When Br substituting for Te in Pt2Bi3Te [P-3] (1 in 6) is calculated with PBEsol, the density of electronic states g(E) within roughly 0.4 eV on either side of the Fermi level is 0.454 states/eV per atom.
When a neutral C vacancy (site 4 of 4) in AgC4NH3I [P-1] (60-atom cell, from the pure elements) is calculated with r2SCAN+D3(BJ), the formation energy E_f is 3.4 eV.
When a Mo dopant on a Zr site (Mo_Zr) in FeMnSi2Zr [I-4m2, #119] (1 in every 5 substituted) is calculated with PBEsol+DMFT, the largest screened d-shell local moment in the paramagnetic phase is 2.678 Bohr magnetons and the max. d-shell μ_inst is 3.029 Bohr magnetons.
We ran LDA on a C dopant on an O site (C_O) in γ-Ni2O4Si (x_C = 12.5%) (remark: doubtful: the moment doesn't fit the electron count, so bands are partly filled on this k-mesh) and found that its total spin magnetic moment of the cell is 4.995 Bohr magnetons and its highest spin moment of any atom is 1.534 Bohr magnetons.
When a Sb dopant on a Sn site (Sb_Sn) in D019 Ni3Sn (1 in every 6 substituted) is calculated with r²SCAN, the energy of substitution is 0.1 eV.
When a neutral Sc antisite on the K site (Sc_K) in K2O6RuSc [Fm-3m, #225] (40-atom host supercell, chemical potentials taken from the elemental phases) is calculated with HSE06 (remark: doubtful: it includes the strain energy of another functional's geometry), the formation energy E_f is -5.7 eV.
When NbPd4 (100) [I4/m, #87] (15.6 Å thin film) is calculated with vdW-DF3-opt2, the density of electronic states g(E) within roughly 0.2 eV on either side of the Fermi level is 0.697 states/eV per atom.
When LaPtSi2 [Cmcm, #63] is calculated with PBEsol, the heat of formation is -1.1 eV per atom.
When Li substituting for Mg (site 2 of 2) in Mg2SnZnO4 [Pm] (12.5% Li) is calculated with HSE06, the calculated largest eigenvalue gap in the neighborhood of the Fermi level is 1.266 eV and the calculated electronic gap between occupied and empty levels is 0.000 eV.
When the (010) surface of Ag5Al [Cmmm] (12.1 Å film) is calculated with PBEsol (remark: doubtful), the density of electronic states g(E) within roughly 0.2 eV on either side of the Fermi level is 0.275 states/eV per atom.
We ran PBEsol on BaO6RhTa (11-20) [P312, #149] (7.9 Å thin film) and found that its magnetic moment per atom is 0.1 μB per atom.
When a nanosheet of Ge2MgO6Sn [R3, #146] (3L) is calculated with vdW-DF2 (remark: doubtful), the VBM depth below vacuum is 5.4 eV.
We ran HISS on CuIn3La3Pt2 [P31m, #157] and found that its density of electronic states g(E) within roughly 0.4 eV on either side of the Fermi level is 0.411 states/eV per atom.
When a film, in (0001) orientation, of Co5Ru2 (≈14-Å-thick layer, film plane {111} in the underlying cubic frame) is calculated with HSE06, the calculated energy gap is 0.0 eV.
When an Au dopant on a Nb site (Au_Nb) in AlNbRu2 [Fm-3m, #225] (1 in every 8 substituted) is calculated with HSE06, the density of electronic states g(E) within roughly 0.4 eV on either side of the Fermi level is 0.215 states/eV per atom.
We ran PET-MAD-S 1.6 (machine-learned potential) on Hf substituting for Ba in BaLaSi2 [P21/m] (1 in 8) and found that its energy of substitution is 1.7 eV.
When a (110) film of Ir2Co2NiAl5 (about 8 Å thick ({101} on the underlying tetragonal axes), with Pt for the outermost Al) is calculated with PBEsol, the electron work function is 4.9 eV.
We ran TM on an Au dopant on a Ni site (Au_Ni) in Ba6CuNi [P-31c, #163] (1 in every 4 substituted) (remark: doubtful: it includes the strain energy of another functional's geometry) and found that its energy of substitution is -1.6 eV.
We ran r²SCAN on a La dopant on a Sr site (La_Sr) in F5SrZn [C2/c, #15] (1 in every 4 substituted) (remark: doubtful) and found that its energy of substitution is -5.3 eV.
We ran r2SCAN+SOC on the (001) surface of RbCuTe3 [C2/c] (15.4 Å film) and found that its surface energy is 0.2 J/m^2.
When Ag5Cu4 [I4/mmm] is calculated with HSE06, the density of electronic states g(E) within roughly 0.2 eV on either side of the Fermi level is 0.249 states/eV per atom.
We ran HSE06 on CuGeNO (010) [Pmc21, #26] (6.7 Å thin film) and found that its mean distance to the closest neighbouring atom is 1.834 Å, its z_max − z_min of the slab's atomic positions is 3.721 Å and its shortest nearest-neighbor distance is 1.789 Å.
When a neutral vanadium antisite on the Ga site in GaMnV [I4mm, #107] (27-atom host supercell, chemical potentials taken from the elemental phases) is calculated with PBEsol, the formation energy E_f is -0.1 eV.
When a N dopant on a S site (N_S) (site 4 of 4) in MoS4Zr [P-3m1, #164] (1 in every 32 substituted) is calculated with MACE-MPA-0 (machine-learned potential) (remark: doubtful: it includes the strain energy of another functional's geometry), the energy of substitution is 2.5 eV.